Simulation summary

Calculations on CuIn3P2Te2 [P-4m2] with derived from HSE06, and from the study of doping limits (r2SCAN, against HSE06's band edges) yield a width of the Fermi-level window between the doping limits of 0.72 eV. With derived from HSE06, and from the study of doping limits (r2SCAN+rVV10, against HSE06's band edges), we obtain for orthorhombic BaIn2Te4 [Cccm] a width of the Fermi-level window between the doping limits of 1.74 eV. With derived from HSE06, and from the study of doping limits (r2SCAN+rVV10, against HSE06's band edges), we obtain for monoclinic CdSnSbP [Cc] a width of the Fermi-level window between the doping limits of 0.94 eV. With derived from HSE06, and from the study of doping limits (r2SCAN, against HSE06's band edges), we obtain for tetragonal CuMg2GaSe4 [I-4] a width of the Fermi-level window between the doping limits of 1.10 eV. With derived from HSE06, and from the study of doping limits (r2SCAN, against HSE06's band edges), we obtain for wurtzite-derived Mg2PN3 a width of the Fermi-level window between the doping limits of 3.80 eV. Calculations on tetragonal MgHg3S4 [I-42m] with derived from HSE06, and from the study of doping limits (r2SCAN+rVV10, against HSE06's band edges) yield a width of the Fermi-level window between the doping limits of 1.42 eV. Calculations on ZnAlSbTe [P3m1] with derived from HSE06, and from the study of doping limits (r2SCAN+rVV10, against HSE06's band edges) yield a width of the Fermi-level window between the doping limits of 0.38 eV. Calculations on monoclinic ZnIn2GeN4 [Pc] with derived from HSE06, and from the study of doping limits (r2SCAN+rVV10, against HSE06's band edges) yield a width of the Fermi-level window between the doping limits of 1.63 eV.